DFT results

When ScInAl₂ (P4/mmm) is calculated with DFT-r2SCAN, the absolute value of eQV_zz/h at the indium nucleus is 169 MHz, the maximum indium nuclear quadrupole resonance (NQR) frequency is 28.2 MHz, the electric field gradient Vzz at Al is 2.01 ×10²¹ V/m², the EFG asymmetry (Al) is 0.23, the absolute value of eQV_zz/h at the aluminum nucleus is 7.12 MHz and the maximum aluminum nuclear quadrupole resonance (NQR) frequency is 2.11 MHz. When Sc₂CoZn (P4/mmm) is calculated with DFT-r2SCAN, the Sc–Co nearest-neighbor distance is 2.73 angstrom and the Sc–Zn nearest-neighbor distance is 2.90 angstrom.